Computed values

rhombohedral La2Pd6Al (R-3m) by DFT (r2SCAN) => absorption of a small sphere in water (400 to 700 nm) 14 μm²/μm³, absorption of a small sphere in water (700 to 1350 nm) 6.4 μm²/μm³
rhombohedral SrRuO3 (R-3c) by DFT (r2SCAN) => states at the Fermi level 0.23 per eV per atom
rhombohedral Cs3La3ZrSe8 (R-3m) by hybrid DFT (HSE06) => calculated band gap 2.41 eV
tetragonal AcZnPa2N5 (I4/mcm) by DFT (r2SCAN) => field gradient Vzz (Pa) -19.3 ×10²¹ V/m², field gradient's asymmetry (Pa) 0.88